| Crystal | Symmetry | Case | Theory | Result | expt. |
|---|---|---|---|---|---|
| monoclinic sodium manganese fluoride (NaMnF<sub>4</sub>) | P2<sub>1</sub>/c, no. 14 | - | r²SCAN+U+rVV10 | calculated density 3.37 g cm⁻³; energy relative to competing phases -25 meV atom⁻¹ | - |
| Zr2SbP | P63/mmc | - | r²SCAN | calculated density 6.53 g cm⁻³; energy relative to competing phases -103 meV atom⁻¹; crystal binding energy relative to isolated atoms 5.62 eV per atom; electronic DOS g(E<sub>F</sub>) 0.25 per eV per atom | - |
| LuZrNi4 | F-43m | - | r²SCAN | calculated density 9.89 g cm⁻³; energy relative to competing phases 36 meV atom⁻¹; crystal binding energy relative to isolated atoms 5.19 eV per atom; electronic DOS g(E<sub>F</sub>) 0.78 per eV per atom | - |
| hexagonal yttrium magnesium nitride (YMg<sub>3</sub>N<sub>3</sub>) | P6<sub>3</sub>/mmc, no. 194 | - | r²SCAN | calculated density 3.68 g cm⁻³; crystal binding energy relative to isolated atoms 4.54 eV per atom | - |
| orthorhombic Ba<sub>2</sub>TeClF<sub>2</sub> | Cmmm, no. 65 | - | r²SCAN | calculated density 4.38 g cm⁻³; energy relative to competing phases 71 meV atom⁻¹; crystal binding energy relative to isolated atoms 4.72 eV per atom | - |
| HfTiTe | C2/m | no spin | r²SCAN+rVV10 | calculated density 8.86 g cm⁻³; crystal binding energy relative to isolated atoms 5.24 eV per atom; electronic DOS g(E<sub>F</sub>) 0.49 per eV per atom | - |
| monoclinic LaKGeSe<sub>4</sub> | P2<sub>1</sub>, no. 4 | - | GGA-PBE | calculated density 4.17 g cm⁻³; energy relative to competing phases 7 meV atom⁻¹; crystal binding energy relative to isolated atoms 3.95 eV per atom | - |
| trigonal beryllium zirconium nitride (BeZrN<sub>2</sub>) | P3m1, no. 156 | - | r²SCAN | calculated density 5.00 g cm⁻³; energy relative to competing phases 192 meV atom⁻¹; crystal binding energy relative to isolated atoms 6.14 eV per atom | - |
| β-Na2S2 | P63/mmc | - | r²SCAN | calculated density 2.08 g cm⁻³; energy relative to competing phases -15 meV atom⁻¹; crystal binding energy relative to isolated atoms 3.02 eV per atom | density = 2.05 g/cm³ (β, Li2O2 type) |
| orthorhombic potassium copper sulfide (KCuS<sub>2</sub>) | Cmcm, no. 63 | no spin | r²SCAN | calculated density 2.48 g cm⁻³; crystal binding energy relative to isolated atoms 3.33 eV per atom | - |
| trigonal rubidium sodium selenide (RbNa<sub>5</sub>Se<sub>3</sub>) | P-3m1, no. 164 | - | r²SCAN | calculated density 2.81 g cm⁻³; energy relative to competing phases 42 meV atom⁻¹; crystal binding energy relative to isolated atoms 2.76 eV per atom | - |
| cubic barium platinum telluride (Ba<sub>6</sub>PtTe<sub>8</sub>) | Fm-3m, no. 225 | - | r²SCAN+rVV10 | calculated density 5.18 g cm⁻³; energy relative to competing phases 192 meV atom⁻¹; crystal binding energy relative to isolated atoms 4.22 eV per atom | - |